Computed values

r²SCAN+rVV10 run on fergusonite LaNbO4 finished: net spin moment = 0.00 Bohr magnetons per atom
optB86b-vdW run on CdSb2F8 [C2/m] finished: calculated density = 4.86 g/cm³, E_compound − E_competing phases = 18 meV/atom
perturbation theory (r²SCAN) run on AgHgSI [P2_12_12_1, #19] finished: optical dielectric constant (AMSET input) = 5.6
r²SCAN+D4 run on Hg3P8 [P-3m1, #164] finished: calculated density = 4.92 g/cm³, E_compound − E_competing phases = 92 meV/atom